Within r²SCANh, KNO [No. 12] is found to have a magnetic moment per atom of 0.00 μ_B/atom.
YbBrF [P4/nmm] was studied in PBE, where its magnetic moment per atom equals 0.00 μ_B/atom.
Within r2SCAN, Li9Mn4Ti3O16 [No. 1] (remark: the magnetic order is undecided) is found to have a magnetic moment per atom of 0.51 μ_B/atom.
Within r2SCAN, Cs3CuO4 [No. 121] is found to have a magnetic moment per atom of 0.50 μ_B/atom.
TiFeRu4Al2 [No. 141] was studied in r2SCAN, where its magnetic moment per atom equals 0.00 μ_B/atom.
Ba5Sb3As [No. 193] was studied in r2SCAN, where its magnetic moment per atom equals 0.15 μ_B/atom.
Within rev-vdW-DF2, GeH3Cl [No. 36] is found to have a magnetic moment per atom of 0.00 μ_B/atom.
Within r²SCAN+rVV10, Ac2CuTcO6 [P21/c] is found to have a magnetic moment per atom of 0.00 μ_B/atom.